{"formula": "Ru3Mn", "sg": "P63/mmc", "xc": "DFT (r2SCAN)", "DOS at the Fermi level [per eV per atom]": 0.71}